DFT results

When an O atom (bonded to 3 Hf at 2.08 to 2.13 Å; 2.1 Å from the defect's centre; 5.2 Å into the amorphous HfO2 from the interface) at an O vacancy (charge +2; 5.5 Å into the amorphous HfO2 from the interface) in a stack of amorphous HfO2 on amorphous SiO2 is calculated with r2SCAN ΔSCF on HSE06 geometries (remark: atoms' shifts narrowly missed their lab check; one small model of the interface), the core-level O 1s binding-energy shift (relative to the same atom without the defect) is 0.54 eV. When the reaction H2S(g) → SH* + H* (dissociative adsorption; SH goes to the In atom and H to the P atom) at two bonded surface atoms (bare In and bare P) on clean InP(110) (1.47 nm² cell) is calculated with r2SCAN+rVV10, the S-In distance at the transition state (a bond that the reaction forms) is 2.60 Å, the H-P distance at the transition state (a bond that the reaction forms) is 1.65 Å, the S-H distance at the transition state (a bond that the reaction breaks) is 1.81 Å and the lower bound on the transition state's imaginary frequency is 809 cm-1.